Computed values

## SrBeP2 [P21/m, #11], temperature: 300
Boltzmann equation in PET-OMAD (on a structure that the potential relaxed and DFT didn't) results
phonon MFP at 50% of cumulative κ_L at 300 K from the Boltzmann transport equation with an MLIP: 28.2 nm

## La2CeO4F2 [I4/mmm], temperature: 300
Boltzmann equation in PET-OMat (on a structure that the potential relaxed and DFT didn't) results
phonon MFP at 50% of cumulative κ_L at 300 K from the Boltzmann transport equation with an MLIP: 8.3 nm

## ordered Ba0.5Sr0.5Be2N2 [I422, #97], temperature: 300
Boltzmann equation in PET-OMAD (on a structure that the potential relaxed and DFT didn't) results
phonon MFP at 50% of cumulative κ_L at 300 K from the Boltzmann transport equation with an MLIP: 10.5 nm

## CuBeScS3 [R3m, #160], temperature: 300
Boltzmann equation in PET-MAD (on a structure that the potential relaxed and DFT didn't) results
phonon MFP at 50% of cumulative κ_L at 300 K from the Boltzmann transport equation with an MLIP: 37.6 nm

## Bi2Te2S [R3m, #160], temperature: 300
Boltzmann equation in PET-MAD (on a structure that the potential relaxed and DFT didn't) results
phonon MFP at 50% of cumulative κ_L at 300 K from the Boltzmann transport equation with an MLIP: 18.4 nm

## MgSnS3 [C2/m, #12], temperature: 300
Boltzmann equation in PET-MAD (on a structure that the potential relaxed and DFT didn't) results
phonon MFP at 50% of cumulative κ_L at 300 K from the Boltzmann transport equation with an MLIP: 5.5 nm

## BaZn2N2 [P-3m1, #164], temperature: 300, grain: 50
Boltzmann equation in PET-MAD (on a structure that the potential relaxed and DFT didn't) results
phonon MFP at 50% of cumulative κ_L at 300 K from the Boltzmann transport equation with an MLIP: 22.4 nm
average lattice thermal conductivity at 300 K for a grain size of 50 nm (BTE, machine-learning potential): 2.4 W m-1 K-1

## MgAs2O6 [P-31m, #162], temperature: 300
Boltzmann equation in PET-MAD (on a structure that the potential relaxed and DFT didn't) results
phonon MFP at 50% of cumulative κ_L at 300 K from the Boltzmann transport equation with an MLIP: 40.2 nm

## Zn2GaTaN4 [I-4, #82], temperature: 300, grain: 20
Boltzmann equation in PET-OMAD (on a structure that the potential relaxed and DFT didn't) results
phonon MFP at 50% of cumulative κ_L at 300 K from the Boltzmann transport equation with an MLIP: 178.2 nm
average lattice thermal conductivity at 300 K for a grain size of 20 nm (BTE, machine-learning potential): 6.8 W m-1 K-1

## tolovkite (IrSbS) [P213], temperature: 300
Boltzmann equation in PET-OMAD (on a structure that the potential relaxed and DFT didn't) results
phonon MFP at 50% of cumulative κ_L at 300 K from the Boltzmann transport equation with an MLIP: 162.5 nm

## LaZnAsO [P4/nmm], temperature: 300
Boltzmann equation in PET-MAD (on a structure that the potential relaxed and DFT didn't) results
phonon MFP at 50% of cumulative κ_L at 300 K from the Boltzmann transport equation with an MLIP: 24.0 nm

## ordered SrBeAs0.5P1.5 [Imm2, #44], temperature: 300
Boltzmann equation in PET-OMAD (on a structure that the potential relaxed and DFT didn't) results
phonon MFP at 50% of cumulative κ_L at 300 K from the Boltzmann transport equation with an MLIP: 11.2 nm

## IrAsTe [Pmn21, #31], temperature: 300
Boltzmann equation in PET-MAD, on a structure that the potential relaxed and DFT didn't results
phonon MFP at 50% of cumulative κ_L at 300 K from the Boltzmann transport equation with an MLIP: 97.9 nm

## ThNiSn [F-43m], temperature: 300
Boltzmann equation in PET-MAD (on a structure that the potential relaxed and DFT didn't) results
phonon MFP at 50% of cumulative κ_L at 300 K from the Boltzmann transport equation with an MLIP: 33.1 nm

## PtGeSe [Pca21], temperature: 300
Boltzmann equation in PET-MAD (on a structure that the potential relaxed and DFT didn't) results
phonon MFP at 50% of cumulative κ_L at 300 K from the Boltzmann transport equation with an MLIP: 110.8 nm

## SrNiF6 [R-3, #148], temperature: 300
Boltzmann equation in PET-OMat (on a structure that the potential relaxed and DFT didn't) results
phonon MFP at 50% of cumulative κ_L at 300 K from the Boltzmann transport equation with an MLIP: 2.9 nm